Computed values

amorphous HfO2 with 6.7 F per nm², surface Hf atom (bonded to F and 5 O, and to O of the adsorbate; 3.3 Å below the adsorbate-free surface's top heavy atom) beside reacted acetic acid (split into C2H3O2 (on Hf) and H (on O)), coverage 0.84 per nm² / HSE06 ΔSCF on r2SCAN+rVV10 geometries (remark: its lab check passed, but had no case like this; one small patch, and a learned potential made the glass; the surface is metastable, as it has a lower form; other products may be lower; less sure for a transition metal in a compound) / Hf 4f7/2 core-level shift with respect to the substrate line: 0.31 eV